Calculated properties

At the r2SCAN+rVV10 level, Ba2N2Se (C2/c, #15) shows a first-order pressure coefficient of the electronic gap of 9.1 meV/GPa, a calculated ∂Eg/∂(ln V) of -0.40 eV, a calculated volume deformation potential of the minimum direct band gap of -0.23 eV, a slope of ln(magnetic moment) vs. ln(volume) of 0.28 and a bulk modulus −V(∂P/∂V) of 44.4 GPa.
At the DFT (r2SCAN) level, CrMnB (C2/m) shows a total magnetic moment per atom of 0.00 μB/atom.